{"formula": "CH3OH/Ru(10-15) with 1.8 EtCp nm⁻² preadsorbed", "case": "supercell area of 1.69 nm²", "xc": "RPBE//rev-vdW-DF2", "remark": "the same calculation in rev-vdW-DF2 missed its lab check on clean surfaces; the clean surface's cell may differ in width", "ΔΔE_ads vs. clean surface (positive = weaker binding) [eV]": 0.45}